Simulation summary

According to LAK on r²SCAN geometries, a Zn atom (neighbours O at 1.88, 1.96 and 2.08 Å; nearest metal Ga at 2.58 Å; 2.09 Å from the defect) at an O vacancy (charge +1; the missing O was bonded to 2 Ga and 1 Zn; nearest metals Ga at 1.5 Å, Ga at 2.0 Å, Zn at 2.1 Å, Ga at 3.3 Å and Ga at 3.4 Å) in amorphous Ga-Zn mixed oxide with a molar Ga-to-Zn ratio of 1:1 (remark: not checked against measurements; a learned potential made the glass; the isotropic part lacks core polarization; this form is never the stable one in HSE06) has an A_iso(⁶⁷Zn) of 207 MHz, a principal value of A(⁶⁷Zn) with the smallest magnitude of 192 MHz, a ⁶⁷Zn HFC tensor principal value of intermediate magnitude of 196 MHz and a principal ⁶⁷Zn HFCC (largest in magnitude) of 233 MHz.
According to r²SCAN, a Zn atom (neighbours O at 1.91, 1.94, 2.03 and 2.03 Å; nearest metal Zn at 2.95 Å; 5.06 Å from the defect) at an O vacancy holding one H (charge 0; as H on metal; the missing O was bonded to 1 Ga and 2 Zn; nearest metals Zn at 1.4 Å, Zn at 2.0 Å, Ga at 2.6 Å, Ga at 3.2 Å and Zn at 3.5 Å) in amorphous Ga-Zn mixed oxide with a molar Ga-to-Zn ratio of 1:2 (remark: not checked against measurements; a learned potential made the glass; the isotropic part lacks core polarization; this form is never the stable one in HSE06) has an A_iso(⁶⁷Zn) of 11.3 MHz, a principal value of A(⁶⁷Zn) with the smallest magnitude of 10.1 MHz, a ⁶⁷Zn HFC tensor principal value of intermediate magnitude of 10.8 MHz and a principal ⁶⁷Zn HFCC (largest in magnitude) of 13.0 MHz.
According to LAK on r²SCAN geometries, a Zn atom (neighbours O at 1.92, 1.92 and 2.04 Å; nearest metal Zn at 2.69 Å; 1.98 Å from the defect) at an O vacancy (charge +1; the missing O was bonded to 1 In and 3 Zn; nearest metals Zn at 2.0 Å, In at 2.0 Å, Zn at 2.3 Å, Zn at 2.4 Å and Zn at 3.6 Å) in amorphous In-Zn oxide (In:Zn = 1:5) (remark: not checked against measurements; a learned potential made the glass; the isotropic part lacks core polarization; this form is never the stable one in HSE06) has an A_iso(⁶⁷Zn) of 79.0 MHz, a principal value of A(⁶⁷Zn) with the smallest magnitude of 69.0 MHz, a ⁶⁷Zn HFC tensor principal value of intermediate magnitude of 73.0 MHz and a principal ⁶⁷Zn HFCC (largest in magnitude) of 94.0 MHz.
According to r²SCAN, a Zn atom (neighbours O at 1.96, 2.04, 2.12 and 2.19 Å; H at 1.70 Å; nearest metal Zn at 2.86 Å; 1.7 Å from the defect) at interstitial H (charge 0; as H on metal; nearest metals Zn at 1.7 Å, Zn at 1.7 Å, Zn at 2.6 Å, Zn at 3.3 Å and Ga at 3.4 Å) in amorphous In-Ga-Zn oxide (In:Ga:Zn = 1:3:6) (remark: a learned potential made the glass; the structure isn't a minimum in HSE06; the isotropic part lacks core polarization; this form is never the stable one in HSE06) has an A_iso(⁶⁷Zn) of 35.3 MHz, a principal value of A(⁶⁷Zn) with the smallest magnitude of 28.9 MHz, a ⁶⁷Zn HFC tensor principal value of intermediate magnitude of 33.1 MHz and a principal ⁶⁷Zn HFCC (largest in magnitude) of 43.9 MHz.
At the HSE06 on r²SCAN geometries level, a Zn atom (neighbours O at 1.89, 1.90 and 1.97 Å; nearest metal Ga at 2.89 Å; 2.1 Å from the defect) at an O vacancy (charge +1; the missing O was bonded to 1 In, 1 Ga and 1 Zn; nearest metals Ga at 1.9 Å, Zn at 2.1 Å, Zn at 2.6 Å, In at 3.0 Å and Ga at 3.7 Å) in amorphous multicomponent oxide with In, Ga and Zn cations in a mole ratio of 2:1:2 (remark: not checked against measurements; a learned potential made the glass; the isotropic part lacks core polarization; this form is never the stable one in HSE06) shows an A_iso(⁶⁷Zn) of 108 MHz, a principal value of A(⁶⁷Zn) with the smallest magnitude of 97.0 MHz, a ⁶⁷Zn HFC tensor principal value of intermediate magnitude of 100 MHz and a principal ⁶⁷Zn HFCC (largest in magnitude) of 125 MHz.
According to HSE06 on r²SCAN geometries, a Zn atom (neighbours O at 1.96, 1.99 and 2.05 Å; H at 1.65 Å; nearest metal Zn at 3.02 Å; 1.65 Å from the defect) at an O vacancy holding one H (charge 0; as H on metal; the missing O was bonded to 2 In and 2 Zn; nearest metals Zn at 2.0 Å, In at 2.1 Å, In at 2.4 Å, Zn at 3.0 Å and Zn at 3.1 Å) in amorphous In-Zn mixed oxide with a molar In-to-Zn ratio of 1:3 (remark: not checked against measurements; a learned potential made the glass; the isotropic part lacks core polarization; this form is never the stable one in HSE06) has an A_iso(⁶⁷Zn) of 52.0 MHz, a principal value of A(⁶⁷Zn) with the smallest magnitude of 48.4 MHz, a ⁶⁷Zn HFC tensor principal value of intermediate magnitude of 49.2 MHz and a principal ⁶⁷Zn HFCC (largest in magnitude) of 58.3 MHz.
At the HSE06 on r²SCAN geometries level, a Zn atom (neighbours O at 1.96, 1.98, 1.98 and 2.04 Å; H at 1.71 Å; nearest metal Zn at 2.71 Å; 1.71 Å from the defect) at interstitial H (charge 0; as H on metal; nearest metals Zn at 1.7 Å, In at 2.1 Å, Zn at 2.4 Å, Zn at 2.9 Å and In at 3.0 Å) in amorphous In-Zn mixed oxide with a molar In-to-Zn ratio of 1:1 (remark: a learned potential made the glass; the structure isn't a minimum in HSE06; the isotropic part lacks core polarization; this form is never the stable one in HSE06) shows an A_iso(⁶⁷Zn) of -58.4 MHz, a principal value of A(⁶⁷Zn) with the smallest magnitude of -40.9 MHz, a ⁶⁷Zn HFC tensor principal value of intermediate magnitude of -59.8 MHz and a principal ⁶⁷Zn HFCC (largest in magnitude) of -74.4 MHz.
According to r²SCAN, a Zn atom (neighbours O at 1.97, 1.98, 2.07 and 2.10 Å; nearest metal Ga at 2.83 Å; 4.38 Å from the defect) at an O vacancy (charge +1; the missing O was bonded to 1 In, 1 Ga and 2 Zn; nearest metals Ga at 1.6 Å, Zn at 2.1 Å, In at 2.3 Å, Zn at 2.7 Å and Ga at 3.4 Å) in a-InGaZnO4 obtained at a quenching rate of 270 K ps⁻¹ (remark: not checked against measurements; a learned potential made the glass; the structure isn't a minimum in HSE06; the isotropic part lacks core polarization; this form is never the stable one in HSE06) has an A_iso(⁶⁷Zn) of 10.6 MHz, a principal value of A(⁶⁷Zn) with the smallest magnitude of 10.2 MHz, a ⁶⁷Zn HFC tensor principal value of intermediate magnitude of 10.6 MHz and a principal ⁶⁷Zn HFCC (largest in magnitude) of 10.8 MHz.
According to HSE06 on r²SCAN geometries, a Zn atom (neighbours O at 1.95, 1.98 and 2.08 Å; nearest metal Zn at 2.77 Å; 1.77 Å from the defect) with the most spin in its sphere at an O vacancy (charge +1; the missing O was bonded to 1 In, 1 Ga and 2 Zn; nearest metals Zn at 1.8 Å, Zn at 1.8 Å, In at 2.6 Å, Ga at 2.9 Å and Zn at 3.5 Å) in amorphous multicomponent oxide with In, Ga and Zn cations in a mole ratio of 5:1:6 (remark: not checked against measurements; a learned potential made the glass; it may ionize in a larger cell; the isotropic part lacks core polarization; this form is never the stable one in HSE06) has an A_iso(⁶⁷Zn) of 268 MHz, a principal value of A(⁶⁷Zn) with the smallest magnitude of 258 MHz, a ⁶⁷Zn HFC tensor principal value of intermediate magnitude of 261 MHz and a principal ⁶⁷Zn HFCC (largest in magnitude) of 286 MHz.
At the HSE06 on r²SCAN geometries level, a Zn atom (neighbours O at 1.94, 1.95 and 1.95 Å; nearest metal Zn at 2.74 Å; 2.08 Å from the defect) at an O vacancy (charge +1; the missing O was bonded to 4 Zn; nearest metals Zn at 2.0 Å, Zn at 2.1 Å, Zn at 2.2 Å, Zn at 3.2 Å and Zn at 3.3 Å) in amorphous multicomponent oxide with In, Ga and Zn cations in a mole ratio of 1:1:4 (remark: not checked against measurements; a learned potential made the glass; the isotropic part lacks core polarization; this form is never the stable one in HSE06) shows an A_iso(⁶⁷Zn) of 177 MHz, a principal value of A(⁶⁷Zn) with the smallest magnitude of 167 MHz, a ⁶⁷Zn HFC tensor principal value of intermediate magnitude of 169 MHz and a principal ⁶⁷Zn HFCC (largest in magnitude) of 195 MHz.
At the HSE06 on r²SCAN geometries level, a Zn atom (neighbours O at 1.90, 1.91 and 2.01 Å; nearest metal Ga at 2.84 Å; 1.97 Å from the defect) at an O vacancy (charge +1; the missing O was bonded to 1 Ga and 2 Zn; nearest metals Ga at 1.8 Å, Zn at 2.0 Å, Zn at 2.4 Å, Zn at 3.5 Å and Zn at 3.7 Å) in amorphous multicomponent oxide with In, Ga and Zn cations in a mole ratio of 1:1:2 (remark: not checked against measurements; a learned potential made the glass; the isotropic part lacks core polarization; this form is never the stable one in HSE06) shows an A_iso(⁶⁷Zn) of 78.6 MHz, a principal value of A(⁶⁷Zn) with the smallest magnitude of 69.1 MHz, a ⁶⁷Zn HFC tensor principal value of intermediate magnitude of 75.1 MHz and a principal ⁶⁷Zn HFCC (largest in magnitude) of 91.7 MHz.
According to HSE06 on r²SCAN geometries, a Zn atom (neighbours O at 1.95, 1.99, 2.03 and 2.06 Å; H at 1.72 Å; nearest metal Zn at 2.84 Å; 1.72 Å from the defect) at interstitial H (charge 0; as H on metal; nearest metals Zn at 1.7 Å, Zn at 1.9 Å, Zn at 2.7 Å, In at 3.0 Å and Zn at 3.1 Å) in amorphous multicomponent oxide with In, Ga and Zn cations in a mole ratio of 3:1:2 (remark: a learned potential made the glass; the structure isn't a minimum in HSE06; the isotropic part lacks core polarization; this form is never the stable one in HSE06) has an A_iso(⁶⁷Zn) of -2.0 MHz, a principal value of A(⁶⁷Zn) with the smallest magnitude of -7.3 MHz, a ⁶⁷Zn HFC tensor principal value of intermediate magnitude of -15.6 MHz and a principal ⁶⁷Zn HFCC (largest in magnitude) of 17.0 MHz.
At the HSE06 on r²SCAN geometries level, a Zn atom (neighbours O at 1.90, 1.99, 2.00 and 2.11 Å; nearest metal Ga at 2.82 Å; 5.11 Å from the defect) at an O vacancy (charge +1; the missing O was bonded to 1 In, 1 Ga and 1 Zn; nearest metals In at 1.9 Å, Zn at 2.3 Å, Ga at 2.6 Å, In at 3.0 Å and In at 3.2 Å) in amorphous multicomponent oxide with In, Ga and Zn cations in a mole ratio of 2:3:1 (remark: not checked against measurements; a learned potential made the glass; the isotropic part lacks core polarization; this form is never the stable one in HSE06) shows an A_iso(⁶⁷Zn) of 9.9 MHz, a principal value of A(⁶⁷Zn) with the smallest magnitude of 9.5 MHz, a ⁶⁷Zn HFC tensor principal value of intermediate magnitude of 9.6 MHz and a principal ⁶⁷Zn HFCC (largest in magnitude) of 10.6 MHz.
According to HSE06 on r²SCAN geometries, the metal with the most spin at interstitial H (charge 0; with a neutral H atom or a hole on O) in amorphous multicomponent oxide with In, Ga and Zn cations in a mole ratio of 1:3:2 (remark: a learned potential made the glass; the isotropic part lacks core polarization; such forms are almost never the stable ones; most sites ionize in HSE06) has an isotropic ⁶⁷Zn hyperfine coupling (mean over 8 sites where that is Zn) of -24.0 MHz, an isotropic ⁶⁷Zn hyperfine coupling (lowest of 8 sites where that is Zn) of -54.0 MHz, an isotropic ⁶⁷Zn hyperfine coupling (highest of 8 sites where that is Zn) of 25.0 MHz and a scatter (1σ) of the isotropic ⁶⁷Zn hyperfine coupling (over 8 sites where that is Zn) of 27 MHz.
At the r²SCAN level, a Zn atom (neighbours O at 1.95, 1.96, 1.98 and 2.12 Å; nearest metal Zn at 2.75 Å; 2.27 Å from the defect) at an O vacancy (charge +1; the missing O was bonded to 1 Ga and 3 Zn; nearest metals Ga at 1.8 Å, Zn at 2.3 Å, Zn at 2.3 Å, Zn at 2.4 Å and Zn at 3.5 Å) in amorphous Ga-Zn mixed oxide with a molar Ga-to-Zn ratio of 1:5 (remark: not checked against measurements; a learned potential made the glass; the isotropic part lacks core polarization; this form is never the stable one in HSE06) shows an A_iso(⁶⁷Zn) of -3.0 MHz, a principal value of A(⁶⁷Zn) with the smallest magnitude of -0.1 MHz, a ⁶⁷Zn HFC tensor principal value of intermediate magnitude of -3.7 MHz and a principal ⁶⁷Zn HFCC (largest in magnitude) of -5.1 MHz.
At the r²SCAN level, a Zn atom (neighbours O at 1.94, 1.97, 2.01 and 2.05 Å; nearest metal In at 2.96 Å; 4.77 Å from the defect) at an O vacancy (charge +1; the missing O was bonded to 1 In, 1 Ga and 1 Zn; nearest metals Ga at 2.0 Å, Zn at 2.0 Å, In at 2.9 Å, Ga at 3.1 Å and Ga at 3.2 Å) in amorphous multicomponent oxide with In, Ga and Zn cations in a mole ratio of 1:2:1 (remark: not checked against measurements; a learned potential made the glass; the isotropic part lacks core polarization; this form is never the stable one in HSE06) shows an A_iso(⁶⁷Zn) of 12.6 MHz, a principal value of A(⁶⁷Zn) with the smallest magnitude of 11.8 MHz, a ⁶⁷Zn HFC tensor principal value of intermediate magnitude of 12.2 MHz and a principal ⁶⁷Zn HFCC (largest in magnitude) of 13.8 MHz.